{"formula": "Nb₇TaGa₈Ba₁₆O₄₈", "sg": "Fm-3m, #225", "xc": "r²SCAN with the gap of HSE06, with independent particles", "film extinction coefficient at 193 nm": 1.15, "thin-film refractive index (n) at λ = 193 nm": 2.22}
{"formula": "AlSb", "sg": "F-43m", "xc": "G0W0@r²SCAN", "computed E_g (G0W0, target gap for shifting the spectrum) [eV]": 1.99, "experimental value": "band gap 1.6 eV (300 K)"}
{"formula": "Mn₃LuB₂", "sg": "P6/mmm, #191", "xc": "r2SCAN", "largest local moment [μ_B]": 2.29, "saturation magnetisation μ_0M_s [T]": 1.08, "unsigned degree of spin polarisation at E_F [%]": 37, "lowest energy among non-FM spin configurations, referenced to FM [meV per magnetic atom]": 47}
{"formula": "Nb₄InO₅F", "sg": "P4/mmm, #123", "xc": "r2SCAN", "RMS Fermi velocity v_F,rms [10⁵ m/s]": 4.32}